Simulation summary

- MgZnS₂ (110) surface [No. 31], 10.1 Å film: GGA-PBEsol surface energy 0.5 J/m2
- BaSn₂Te₃ (110) surface [No. 26], 4.1 Å film: GGA-PBEsol surface energy 0.3 J/m2
- Ba₂CN₂Br₂ (010) surface [No. 12], 4.6 Å film: r2SCAN+SOC surface energy 0.3 J/m2
- Pd₈Si₂S (110) surface [No. 12], 7.6 Å film: GGA-PBEsol (remark: doubtful: the cells may differ in a second way, such as a distortion that only some of them made, so their differences needn't come from the stated change) surface energy 1.4 J/m2
- Au₈Al (101) surface [No. 139], 7.2 Å film: HSEsol (remark: doubtful: it includes the strain energy of another functional's geometry) surface energy 1.2 J/m2
- TaSiC₂ (010) surface [No. 8], 8.1 Å film: r2SCAN+SOC (remark: doubtful: it includes the strain energy of another functional's geometry) surface energy 2.0 J/m2
- Na₃Ba₃AsSb₂ (101̄0) surface [No. 189], 21.6 Å film: optB86b-vdW (remark: doubtful: it includes the strain energy of another functional's geometry) surface energy 0.7 J/m2
- Sr₅AgZn₄ (110) surface [No. 123], 8.1 Å film: HSE (remark: doubtful: it includes the strain energy of another functional's geometry) surface energy 0.5 J/m2
- ZnGaNO (010) surface [No. 26], 5.6 Å film: LDA (remark: doubtful: it includes the strain energy of another functional's geometry) surface energy 1.5 J/m2
- NaInSe₂ (112̄0) surface [No. 166], 6.0 Å film: PET-MAD-S 1.6 (machine-learned potential) surface energy 0.5 J/m2
- Ti₆WIr₅ (010) surface [No. 65], 19.3 Å film: r²SCAN surface energy 2.0 J/m2
- CaMgSb [I4/mmm], (100) surface, 6.6 Å film: LDA (remark: doubtful: it includes the strain energy of another functional's geometry) surface energy 1.0 J/m2
- Cd5HgO6 [C2/m], (010) surface, 5.0 Å film: HSE (remark: doubtful: it includes the strain energy of another functional's geometry) surface energy 1.5 J/m2
- Mg₃Zr₄ (0001) surface [No. 176], 9.9 Å film: HSE03 (remark: doubtful: it includes the strain energy of another functional's geometry) surface energy 1.3 J/m2
- ZrAuCu (112̄0) surface [No. 187], 13.4 Å film: HSE (remark: doubtful: it includes the strain energy of another functional's geometry) surface energy 1.9 J/m2
- LiScPdSn (110) surface [No. 216], 4.6 Å film: r2SCAN+D3(BJ) surface energy 1.4 J/m2